compound & symmetry & case & method & remark & result \\
\hline
intermetallic MgPtGa3 & No. 107 & Li_Mg center, 11.1% Li & r2SCAN+SOC & - & electronic DOS in a window of about ±0.4 eV centered on the Fermi energy 0.320 states/eV per atom \\
(010)-oriented intermetallic IrNi5 surface & No. 8 & 6.4 Å film & PBEsol & - & total magnetic moment per atom 0.7 μB/atom \\
(010)-oriented Sr2SiO4 surface & No. 70 & 10.2 Å film & HSE06 & - & theoretical electronic band gap 3.9 eV \\
La2Ni3PtSi2Ge2 & I212121 & - & SevenNet-0 (machine-learned potential) & - & atomic volume 17 Å3/atom \\
(110)-oriented ordered InP0.5As0.5 surface & No. 123 & 11.1 Å film & HSE06 & - & electron work function 4.8 eV \\
intermetallic LaAu3Al3 & - & (100)-oriented film, about 9 Å thick (on the ordered crystal's own axes), with Ga for the outermost Al & HSE06 & - & electron work function 4.0 eV \\
reidite (ZrSiO4) & - & As_Si center, 1 in 4 & PBEsol & - & substitution energy 6.3 eV \\
intermetallic Ti4WIn3 & No. 123 & V_W^0 center, 32-atom cell & SCAN+rVV10 & - & electronic DOS in a window of about ±0.4 eV centered on the Fermi energy 0.776 states/eV per atom \\
MnPd5As (manganese palladium arsenide) & No. 123 & Mn_i^0 center, 28-atom cell, from the pure elements & r²SCAN & - & defect formation enthalpy ΔH_f 0.0 eV \\
intermetallic La3Ru2Cu4 & No. 12 & - & PBEsol & - & atomic volume 20 Å3/atom \\
intermetallic Au2Bi3 & No. 194 & V_Bi^0 center (6-fold site), 30-atom cell, Au-rich & HSE06 & doubtful: it includes the strain energy of another functional's geometry & defect formation enthalpy ΔH_f 1.0 eV \\
Ti4ZnN2 (titanium zinc nitride) & No. 63 & V_Ti^0 center (3-fold site), 42-atom cell & r²SCAN & - & electronic DOS in a window of about ±0.4 eV centered on the Fermi energy 0.476 states/eV per atom \\
InGaAl2P2As2 & Cm & - & r²SCAN & - & heat of formation -0.5 eV per atom \\
BiSc2SbTe6 & No. 8 & Sc_i^0 center, 30-atom cell & HSE06+D3(BJ) & doubtful & theoretical largest energy gap near the Fermi level 0.392 eV; total spin magnetic moment of the cell 0.500 μB; maximum atom-resolved spin moment 0.254 μB \\
Sr3ScTi2O9 & P-3m1 & - & HSE12s & - & electronic DOS in a window of about ±0.4 eV centered on the Fermi energy 0.337 states/eV per atom \\
Ni4La2GeSb3 & No. 115 & Si_Sb center (4-fold site), 1 in 12 & r2SCAN+rVV10 & - & electronic DOS in a window of about ±0.4 eV centered on the Fermi energy 0.503 states/eV per atom \\
intermetallic Nb2Pd & No. 129 & Ta_Nb center (next to 13 Nb and 1 Pd), 1 in 16 & HSE06 & - & substitution energy 0.0 eV \\
ordered In0.5Al0.5P0.5Sb0.5 & No. 17 & - & SCAN & - & heat of formation -0.3 eV per atom \\
intermetallic Pd4Au5 & No. 71 & - & r²SCAN & - & theoretical electronic band gap 0.0 eV \\
InGa2P3 (indium gallium phosphide) & No. 156 & - & r²SCAN & - & length of lattice vector a 3.956 Å; cell parameter along the c axis 19.48 Å \\
intermetallic Rh2PtIn & No. 139 & V_In^0 center, 32-atom cell, from the pure elements & vdW-DF-cx & doubtful: it includes the strain energy of another functional's geometry & defect formation enthalpy ΔH_f 3.0 eV \\
pirquitasite (SnZnAg2S4) & No. 82 & - & MS0 & - & theoretical largest energy gap near the Fermi level 0.881 eV; theoretical energy gap between occupied and unoccupied states 0.881 eV \\
(100)-oriented intermetallic AuCu2Zn surface & No. 119 & 9.4 Å film & MACE-MPA-0 (machine-learned potential) & - & surface energy γ 1.1 J m⁻² \\
SrIn2SnO6 (strontium indium tin oxide) & - & (11-20)-oriented film, about 11 Å thick (on the ordered crystal's own axes) & HSE06 & - & theoretical smallest direct gap 3.273 eV \\